crystal; space group; system; method; remark; result
C5Ta4W; -; (100)-cut slab, thickness ≈ 14 Å, indexed as {211} in the underlying cubic cell, Hf substituted for the outermost Ta; DFT (PBEsol); -; vacuum work function 3.72 eV
AlV15; #221; neutral boron interstitial, supercell of 32 atoms, under vanadium-rich conditions; HSE06 hybrid DFT; doubtful: it includes the strain energy of another functional's geometry; ΔEf -0.15 eV
CuO; #131; -; WC; -; electronic density of states near the Fermi level (within about 0.4 eV) 0.574 states/eV per atom
Ge11Sn; #146; neutral germanium-on-tin antisite, 48-site supercell; DFT-LDA; -; electronic density of states near the Fermi level (within about 0.4 eV) 0.055 states/eV per atom
ThCl4; I41/a; (001) surface, 12.8 Å film; DFT (PBEsol); -; CBM depth below vacuum 4.53 eV
Hf2Si2TaW; #31; -; TM; -; electronic density of states near the Fermi level (within about 0.4 eV) 0.264 states/eV per atom
Nb3TeSe; Fmm2; -; TM; doubtful: it includes the strain energy of another functional's geometry; formation enthalpy -0.56 eV per atom
CdCl5Cs3; #140; -; HSE06 hybrid DFT; -; "calculated width of the largest electronic gap close to EF 4.812 eV; calculated energy separation between the highest filled and lowest empty states 4.812 eV"
In2Ir2La(100) surface; #139; 6.4 Å thick; HSE06 hybrid DFT; -; electronic density of states near the Fermi level (within about 0.2 eV) 0.615 states/eV per atom
In6N5As; P3m1; -; r2SCAN meta-GGA; -; "unit-cell edge length a 3.642 Å; unit-cell parameter c 18.13 Å"
akimotoite (MgSiO3); R-3; Fe substituting for Si, 7.14% Fe; HSE06 hybrid DFT; -; "total magnetic moment per cell 2 μ_B; largest atomic spin magnetic moment 2.057 μ_B"
InIrY2; #123; neutral yttrium-on-iridium antisite, 32-site supercell; HISS; -; electronic density of states near the Fermi level (within about 0.4 eV) 0.432 states/eV per atom
BeCdSe2; #31; -; HSE06 hybrid DFT; -; formation enthalpy -0.79 eV per atom
Ti2PdNiSi4; Pm; -; r2SCAN meta-GGA; -; electronic density of states near the Fermi level (within about 0.4 eV) 0.398 states/eV per atom
Sn2Ta5W; #115; -; HSE06 hybrid DFT; -; electronic density of states near the Fermi level (within about 0.4 eV) 0.533 states/eV per atom
CNSiTi3; #164; neutral boron interstitial, relative to the pure elements, supercell of 48 atoms; r2SCAN+rVV10; doubtful; ΔEf 0.85 eV
As3Ba(010) surface; #14; 7.8 Å thick; rev-vdW-DF2; -; vacuum work function 3.90 eV
MoSiTa; #62; -; AM05; -; electronic density of states near the Fermi level (within about 0.4 eV) 0.660 states/eV per atom
monoclinic O4WZn; -; bismuth on the tungsten site, 1 of 8 replaced; r2SCAN+D3(BJ)-ATM; -; "total magnetic moment per cell 1 μ_B; largest atomic spin magnetic moment 0.128 μ_B"
V5Ir; Cmmm; (010) surface, 12.5 Å film; PET-MAD-S 1.6 (machine-learned potential); -; surface energy σ 3.27 J m⁻²
Ag2RaSe4Si(001) surface; #23; 12.5 Å thick; r2SCAN meta-GGA; -; CBM depth below vacuum 3.50 eV
GeHfY; #129; -; mBEEF; -; electronic density of states near the Fermi level (within about 0.4 eV) 0.712 states/eV per atom
AgAuLa2Si2; #12; -; HISS; -; cell volume per atom 23.4 A^3/atom
GeLaZr; #129; neutral lanthanum vacancy, relative to the pure elements, supercell of 24 atoms; DFT (PBEsol); -; ΔEf 3.03 eV